First-principles data

At the rev-vdW-DF2 level, BiTeI in P3m1 shows a ρ of 6.70 g/cc and a decomposition energy ΔE_d (compound minus competing phases) of -32 meV/atom. When it is measured, the density is 6.91 g/cm³.
At the r²SCAN level, Hf2CoCuSn2 in P-4m2, tetragonal shows a mean atomic volume of 18.9 Å³/atom.
At the r²SCAN level, PbO in P4/nmm, tetragonal shows an electron effective mass for density of states calculations of 0.822 m_0, a lightest principal electron mass of 0.495 m_0, an effective electron mass m_n* in the direction of largest mass of 0.528 m_0, an energy separation to the next conduction band at the CBM of 0.00 eV, a valence-band DOS effective mass of 2.92 m_0 and a hole effective mass in the lightest direction of 0.653 m_0.
According to the Bethe-Salpeter equation (on r2SCAN's bands), orthorhombic MgSiN2 has an E_b^BSE (lowest singlet exciton) of 0.356 eV, an E(first bright exciton) − E(S_1) of 142 meV, an energy of the first non-dark singlet exciton relative to the lowest singlet of 142 meV, a total oscillator strength per unit volume of the lowest-energy bright exciton of 0.98 per nm³, an oscillator strength f of the lowest-energy bright exciton, maximized over light polarization of 2.9 per nm³ and a ΔE_ST of 75.9 meV.